DFT results

compound; symmetry; system; theory; result
Hf3ZrTi2N6; P-1, triclinic; -0.8% (001) biaxial strain; DFT-LDA; D(E) averaged from about 0.4 eV below to about 0.4 eV above EF 0.360 states/eV per atom
MoW3S8; -; isolated sheet; LAK; E_vac − E_VBM 5.95 eV